Simulation summary

Crystal & System & Theory & Remark & QCC C_Q for In-115 [MHz] \\
\hline
a-InGaZnO₄ (cooling rate 3 K/ps) & In atom (bonded to 6 O at 2.05 to 2.56 Å), no defects, quench #3 & HSE06 on r2SCAN geometries & such values missed their lab check, which had only other elements; a learned potential made the glass & -404 \\